DFT results

Q: What does r²SCAN give for SnPbS4 (No. 156)?
A: The harmonic mean of the directional hole effective masses is 1.497 m_e.

Q: What does r²SCAN give for La4MgOS6 (No. 186)?
A: The theoretical energy band gap is 3.17 eV.

Task: estimate the GGA-PBE result for Al2NP (P-6m2).
Answer: effective mass of electrons 0.13 m_e

Q: What does GGA-PBE give for Zr3N4 (No. 220)?
A: The volume per atom is 16.1 Å^3/atom.

Q: What does HSE06@PBE give for K4ZnPAs (No. 160)?
A: The theoretical energy band gap is 1.47 eV.

Task: estimate the GGA-PBE result for TiVO4 (No. 65) (biaxial ε_∥ = +0.75%, (100) plane).
Answer: maximum distance from O to its first-shell neighbors 2.040 Å and ε_⊥ (normal to the (100) plane) -0.268 %

Q: What does PET-OMat-S+D3(BJ) (machine-learned potential) give for ZrSSe (P3m1)?
A: The volume per atom is 23.2 Å^3/atom.

Task: estimate the PBE+U result for GeZr2SiO8 (No. 35).
Answer: effective mass of electrons 0.83 m_e